At the r2SCAN+rVV10 level, the etch step *Y + *OH + HCl(g) → *Y-Cl + H2O(g) (HCl turning OH into H2O; once the site has reacted with 1 HCl) on adsorbate-free bixbyite Y$_2$O$_3$(111) (in-plane cell area of 1.94 nm²) shows an interatomic distance between the newly bonded Y and Cl atoms in the product of 2.80 Å.